First-principles data

Compound, System, Theory, Remark, Base-10 logarithm of the reverse rate constant (s⁻¹) including zero-point energy at 125 °C, Base-10 logarithm of the reverse rate constant (s⁻¹) including zero-point energy at 400 °C
host Zn-O bond close to the interface of an amorphous Al2O3 film on amorphous InGaZn4O7, "0.2 Å into the amorphous Al2O3 from interface 1, total charge 0, reaction: among the atoms of Zn-O + HF, a step that breaks Zn-O, O-H, O-Al, Al-O, Al-O, Al-O, Al-O and F-H and forms Ga-O, O-Al, O-Al, O-Al, Al-O, Al-F, Al-O, Al-O, Al-O, Al-F, Al-O and O-H", HSE06 + transition-state theory with a kT/h prefactor, "one path at one site in one model; a more direct path may be much lower; an end point may not be fully relaxed; may include a change elsewhere in the stack; more than one step, with one saddle converged; the products have a lower arrangement; not checked against measurements", 1.9, 6.6